DFT results

trigonal magnesium phosphide (Mg$_3$P$_2$) in P$\bar{3}$m1, (11$\bar{2}$0) surface, 8.3 Å film by DFT (r2SCAN) => electron affinity 3.1 eV
tetragonal SrCaPCl(110) slab in P4/mmm, 15.2 Å film by revPBE+D3(BJ) => electron affinity 2.3 eV
delafossite AgAlO2 in R-3m, (11-20) surface, 4.4 Å film by DFT-PBE => electron affinity 3.8 eV
monoclinic AlBN$_2$(010) slab in Cm, 4.1 Å film by DFT-PBEsol => electron affinity 3.7 eV
monoclinic Hf$_2$TiS$_6$ in C2/m, nanosheet, 2 layers by DFT (LDA) => electron affinity 5.9 eV
rhombohedral GST124 (GeSb$_2$Te$_4$) in R3m, nanosheet, 1 layer by SCAN (remark: doubtful) => electron affinity 4.3 eV
Sn2SSe, sheet by DFT (LDA) (remark: doubtful) => electron affinity 3.6 eV
monoclinic Tl$_3$AsSe$_2$S(010) slab in Cm, 14.4 Å film by HSE06@PBE => electron affinity 3.4 eV
orthorhombic Al$_5$NP$_4$(100) slab in Imm2, 3.7 Å film by DFT-PBE => electron affinity 3.8 eV
orthorhombic lead selenide (PbSe) in Cmcm, nanosheet, 3 layers by PW91 => electron affinity 3.5 eV; vs observed: PbSe (Fm-3m): electron affinity 4.2 eV
CdSb-type zinc monoarsenide(010) slab, 11.0 Å film by BLYP+D3 => electron affinity 3.8 eV
Zr2S3Se, sheet by DFT (r2SCAN) (remark: doubtful) => electron affinity 5.3 eV
GeSSe, sheet by HSE03 (remark: doubtful) => electron affinity 5.5 eV
tetragonal ordered Cd$_{0.5}$Zn$_{0.5}$Te(110) slab in I$\bar{4}$2d, 11.1 Å film by PBE+D3(BJ) => electron affinity 3.6 eV
trigonal SrCdSnH$_2$(11$\bar{2}$0) slab in P3m1, 9.5 Å film by hybrid DFT (HSE06) => electron affinity 3.6 eV
trigonal Zn$_2$PI(11$\bar{2}$0) slab in P3m1, 4.0 Å film by revPBE+D3 => electron affinity 2.6 eV
Na2TaNbO6 in R-3, (11-20) surface, 8.2 Å film by DFT-PBEsol => electron affinity 4.0 eV
trigonal zinc silicon nitride (ZnSiN$_2$) in P3m1, (11$\bar{2}$0) surface, 13.8 Å film by HSE06@PBE => electron affinity 3.7 eV
rhombohedral SrZrO$_2$(11$\bar{2}$0) slab in R3m, 5.4 Å film by DFT (r2SCAN) => electron affinity 2.5 eV
In$_5$GaSe$_6$, nanosheet by hybrid DFT (HSE06) => electron affinity 4.0 eV
monoclinic ZrSnS$_4$ in C2/m, nanosheet, 1 layer by HSEsol => electron affinity 6.2 eV
ZrSSe in P3m1, sheet, 1 layer by PBE+D3(BJ) => electron affinity 5.1 eV
TiSSe, nanosheet by DFT (LDA) (remark: doubtful) => electron affinity 6.1 eV
monoclinic Rb$_2$CaHfSe$_4$(010) slab in C2/m, 8.1 Å film by DFT-PBEsol => electron affinity 2.4 eV